First-principles data

MgMn (Pm-3m) was studied in WC, where its mean density of states in a window of roughly ±0.4 eV centred on E_F equals 0.887 states/eV per atom and its maximum local spin moment equals 3.691 Bohr magnetons.
AsAlN2 (P3m1) was studied in r2SCAN, where its average volume per atom equals 14.3 Å3/atom.